{"formula": "PdGeO4", "sg": "C2/m", "case": "Pd vacancy, in equilibrium with the phases into which the crystal would decompose", "xc": "r²SCAN+rVV10 with HSE06 band edges", "formation energy ΔE_f with the Fermi level at the center of the bandgap [eV]": 4.95}
{"formula": "GeTe2", "sg": "I-42d", "case": "(100) surface, ending in half a plane of Ge over 2 Te, from the bulk band edges", "xc": "DFT-HSE06", "electron affinity (EA) [eV]": 4.29}
{"formula": "Y₃AlO₆", "sg": "Cmc2₁", "case": "native O interstitial", "xc": "DFT-HSE06", "remark": "further charges may be stable", "transition level ε(0/2+) measured from the VBM [eV]": 0.75, "transition level ε(0/2+) measured down from the CBM [eV]": 5.33, "transition level ε(2-/0) measured from the VBM [eV]": 2.48, "transition level ε(2-/0) measured down from the CBM [eV]": 3.60}
{"formula": "wadsleyite (magnesium orthosilicate)", "case": "vacant Mg site, site 4a at 0 0 0, in the growth that favours it most", "xc": "r²SCAN with HSE06 band edges", "remark": "further charges may be stable", "defect formation energy at the valence band maximum (q = +2) [eV]": 4.98, "defect formation energy at the valence band maximum (q = -1) [eV]": 5.07, "defect formation energy at the valence band maximum (q = -2) [eV]": 7.26}
{"formula": "Ca₃NbO₆", "sg": "P2₁/c", "case": "(001) surface plane, a half layer of O termination above O and CaNb", "xc": "DFT-r2SCAN", "workfunction [eV]": 5.65}
{"formula": "cuprite cuprous oxide", "case": "Cu-site Mg neighboring Cu-site Na", "xc": "DFT-HSE06", "remark": "the host may rearrange around Mg_Cu–Na_Cu(-1); the host may rearrange around Mg_Cu(-1)", "pair binding energy for Fermi energy at the conduction band edge (positive if bound) [eV]": 0.73}
{"formula": "bixbyite In2O3", "sg": "Ia-3", "case": "Hf on In's site next to a vacancy of O", "xc": "DFT-r2SCAN", "E_rel (lowest found at r = 4.78 Å, q = +3, zero at the nearest pair) [eV]": -0.43, "E_rel (lowest found at r = 4.98 Å, q = +3, zero at the nearest pair) [eV]": -0.40}
{"formula": "orpiment (arsenic trisulfide)", "sg": "P2₁/c", "case": "As on the S site, site 4e at 0.06 0.71 0.12", "xc": "r²SCAN+rVV10 with HSE06 band edges", "remark": "further charges may be stable", "PL FWHM (300 K, hole capture, initial charge -1) [eV]": 0.27}
{"formula": "Bi₂MgO₄", "sg": "C2/m", "case": "(201̄) surface plane, Bi termination above O, from the bulk band edges", "xc": "DFT-r2SCAN", "electron affinity (EA) [eV]": 2.79}
{"formula": "AgIn₀.₂₃₃Rh₀.₇₆₇O₂", "sg": "R3̄m", "case": "chemically disordered alloy", "xc": "DFT-r2SCAN", "formation energy per atom [eV per atom]": -0.84}
{"formula": "Be2Te7Cl6", "sg": "Pnnm", "case": "interstitial H", "xc": "DD-RSH-CAM", "remark": "further charges may be stable", "transition level ε(1-/1+) measured from the VBM [eV]": 1.12, "transition level ε(1-/1+) measured down from the CBM [eV]": 0.95}
{"formula": "PtS₂ (platinum disulfide)", "sg": "R3̄m", "case": "Pt-site Cr, in the growth that favours it most", "xc": "r²SCAN+rVV10 with HSE06 band edges", "remark": "further charges may be stable", "defect formation energy at the valence band maximum (q = +2) [eV]": 1.61, "defect formation energy at the valence band maximum (q = 0) [eV]": 1.34, "defect formation energy at the valence band maximum (q = -1) [eV]": 1.60}